Computed values

Crystal  Method  Remark  Result  experiment
Fm-3m TaC(100) on Fm-3m TiC(100)  r2SCAN+rVV10  -  work of separation 4.38 J m⁻²; shortest interatomic distance across the interface 2.16 Å; ΔΦ (TaC relative to TiC) -0.890 eV  -
Ca$_{4}$Bi$_{2}$O (001)/MgAl$_{2}$Se$_{4}$ (0001) interface  r2SCAN+rVV10 with HSE06 band edges  -  VBM of Ca$_{4}$Bi$_{2}$O relative to MgAl$_{2}$Se$_{4}$ 2.11 eV; CBM of Ca$_{4}$Bi$_{2}$O relative to MgAl$_{2}$Se$_{4}$ 1.07 eV  -
Sb$_{2}$Se$_{3}$ (100)/InP (100) interface, lattice match 2  r2SCAN+rVV10 with HSE06 band edges  -  VBM of Sb$_{2}$Se$_{3}$ relative to InP -0.347 eV; CBM of Sb$_{2}$Se$_{3}$ relative to InP -0.388 eV  -
Pd (111) coating on quartz-type SiO$_{2}$ (0001)  r2SCAN+rVV10  this method failed a lab check: a work of adhesion's change between two substrates  work of separation 0.410 J m⁻²; effective work of adhesion min(W$_{sep}$, 2γ_metal) 0.414 J m⁻²; contact angle (CA) 141 deg  -
ilmenite-type LiNbO$_{3}$  r2SCAN meta-GGA  -  theoretical smallest direct gap 4.42 eV  LiNbO3 (R3c): smallest direct gap 4.0 eV (single crystal, 298 K, direct transition)
PbClF (001)/MgF$_{2}$ (100) interface  r2SCAN+rVV10 with HSE06 band edges  -  VBM of PbClF relative to MgF$_{2}$ 3.25 eV; CBM of PbClF relative to MgF$_{2}$ -2.10 eV  -
Li$_{3}$As (0001) on Si (110), lattice match 2  r2SCAN+rVV10  -  work of separation 0.979 J m⁻²; shortest interatomic distance across the interface 2.47 Å; interface dipole Δ -2.43 eV  -
NiB (111) on Ta$_{2}$AlC (0001)  r2SCAN+rVV10  -  work of separation 5.25 J m⁻²; shortest interatomic distance across the interface 2.25 Å; ΔΦ (NiB relative to Ta$_{2}$AlC) 0.177 eV  -
NaH (100)/ZnO (10-10) interface  r2SCAN+rVV10 with HSE06 band edges  -  VBM of NaH relative to ZnO -0.498 eV; CBM of NaH relative to ZnO 1.88 eV  -
CdTe (001) covered by Ta  r2SCAN meta-GGA  -  interfacial energy per unit area (γ$_{int}$) 0.688 J m⁻²  -
amorphous SiO$_{2}$/HfO$_{2}$ gate stack with 75% Al–25% B oxide dipole layer  r2SCAN meta-GGA  a learned potential made the glass  V$_{t}$ shift 0.130 V; increase in stack thickness 2.00 Å; relative energy per cation (crystalline oxide = 0) 0.375 eV  -
SrMg$_{2}$As$_{2}$ (0001) on SnTe (111)  r2SCAN+rVV10  -  work of separation 0.717 J m⁻²; shortest interatomic distance across the interface 2.91 Å; interface dipole Δ -0.591 eV  -